Computed values

Calculations on a tetragonal PbZr0.5Ti0.5O3(001) thin film (space group P4mm) with aluminum (001) top and bottom electrodes shorted together (17 cation planes thick, ending in PbO, ordered alloy, fcc Al strained to fit the film, abrupt single-domain model) with TASK on r2SCAN+rVV10 geometries (remark: not checked against measurements; an electrode reconstructed) yield an E_⊥ in the film (normal to the film plane, negative if opposing P) of -2.6 MV/cm.
Calculations on the ligand-exchange pathway from In(CH3)3 + SiH2I2 to In(CH3)2I + SiH2ICH3 in the gas phase with r2SCAN-D4//ωB97X-D3(BJ) (remark: not checked against measurements) yield an enthalpy barrier at 298 K with respect to the free reactants on the singlet potential energy surface of 57.0 kJ/mol.
Calculations on gaseous MoF2(OH) (name: difluoro(hydroxo)molybdenum) with CCSD(T)//ωB97X-D3(BJ) (remark: not checked against measurements; a ground state's spin is unsure) yield an EA_ad of 1.04 eV and a vertical detachment energy of the anion of 1.13 eV.
Calculations on wurtzite-type GaN with lithium substituted on 4.17% and hafnium on 8.33% of the cation sites (zero stress, one Ga42Hf4Li2N48 special quasirandom structure (SQS)) with GGA-PBEsol (remark: not checked against measurements) yield an open-circuit longitudinal sound velocity along the c axis of 7.12 km/s.
Calculations on the gas-phase dissociative ionization e⁻ + SiH2MeCl → SiHMeCl⁺ + H + 2 e⁻ with B2GP-PLYP-D3(BJ)//ωB97X-D3(BJ) (remark: not checked against measurements) yield a thermochemical threshold E_th(0 K) of 11.03 eV.
Calculations on the reaction N-H* + Si2Cl6 → N-SiCl3* + SiHCl3 (first ligand exchange; SiCl3 = trichlorosilyl) on β-Si3N4(0001) with 6.0 NH2 and 6.0 NH per nm² (1.50 nm² cell) with HSE06-D3(BJ)//r2SCAN+rVV10 (remark: r2SCAN+rVV10 missed its lab check on barriers; a higher saddle may lie on the way; other bonds change too) yield an E_a from the adsorbed state of 1.29 eV and a ΔE‡_overall, largest rise from any state to a subsequent one, desorption step included of 1.29 eV.
With HSE06 ΔSCF on r2SCAN geometries, we obtain for an In atom (with a share of the trapped electrons; neighbours O at 2.13, 2.18, 2.18 and 2.45 Å; nearest metal In at 2.80 Å; 5.24 Å from the defect) at interstitial H (charge -1; as a hydroxyl; nearest metals In at 2.6 Å, In at 2.6 Å, Zn at 2.7 Å, In at 2.7 Å and Zn at 2.7 Å) in amorphous In-Zn oxide (In:Zn = 1:1) (remark: not checked against measurements; a learned potential made the glass; the structure isn't a minimum in HSE06; it may ionize in a larger cell; metals trap two of the electrons, and in HSE06 such forms are almost never as stable as charge +1; includes a lasting rearrangement of the glass; without the cell's charged background, about 0.2 eV higher per unit of positive charge) an In 3d binding energy relative to the average for indium in the defect-free film of -0.60 eV.
Calculations on N on Si's site next to Sn on Si's site in diamond cubic Si (Fd-3m) (charge +1, C3v symmetry) with RPBE at r2SCAN's lattice (remark: may depend on the cell's size and k-points) yield a ⟨d(N–Si)⟩ over 3 Si neighbors of the defect N of 1.962 Å.